First-principles data

| compound | space group | case | method | result |
|---|---|---|---|---|
| ordered InP$_{0.4}$Sb$_{0.6}$ | R3m, no. 160 | - | r2SCAN | volume 31.3 Å³ per atom |
| WSi | P2$_1$3, no. 198 | - | r2SCAN | density of electronic states g(E) within roughly 0.2 eV on either side of the Fermi level 0.543 states/eV per atom |
| Cd$_3$Mg$_2$S$_3$Te$_2$ | R3m, no. 160 | +0.8% uniaxial strain along [11-20] | r2SCAN | strain energy 0.262 meV atom⁻¹; uniaxial tensile stress (negative in compression) 0.370 GPa |
| Pt$_2$YGe$_2$ | I4/mmm, no. 139 | - | PET-OMAD-S (machine-learned potential) | frequency of the lowest Γ-point optical mode (negative values denote imaginary frequencies) -29.73 cm⁻¹ |
| Ni5AuSn6 | R-3 | at 4 GPa | HSE06 | calculated VBM–CBM gap 0.00 eV |
| HgSb$_2$S$_2$Cl$_2$ | C2/m, no. 12 | - | r2SCAN | average distance from the S site to its 3 nearest neighbors 2.611 Å |
| Ga$_2$ZnPt$_3$ | P4/mmm, no. 123 | - | HSE06 | compression modulus 188 GPa |
| CaLiAs | P$\bar{6}$m2, no. 187 | - | PBEsol | volume 21.0 Å³ per atom |